First-principles data

free-standing ZrO₂ slab (parent phase: non-polar orthorhombic Pbcn, orientation: (001), cation layers: 6), 1 adsorbed H₂O per face per 28 Å² surface unit cell, indices based on a 5.0 × 5.6 × 5.2 Å unit cell by one-shot HSE06 on r2SCAN+rVV10 orbitals and geometries (remark: not checked against measurements; the Pbcn crystal isn't quite a minimum; it may have no barrier to the lower form; sensitive to the arrangement of H; only metastable; the k-mesh can miss a band edge) → energy from the valence band maximum to the vacuum level (average of both surfaces) 7.35 eV, EA (average of both surfaces) 1.75 eV, calculated VBM–CBM gap (counting any surface states) 5.6 eV